Calculations on the intermediate minimum along the reaction coordinate for Ga–O scission by HCl in the water-solvated Ga₂O₃ model cluster GaF₂(H₂O)-OGa(OH)₂(H₂O) (3 further explicit waters, etchant at 1 mol/L, its parts already together, a path on which the metal first binds the new group; at this point: with the bond whole and a new group other than water on the metal) with B3LYP-D4/C-PCM yield an angle between the newly bound group and the leaving group at the reaction center of 174 °.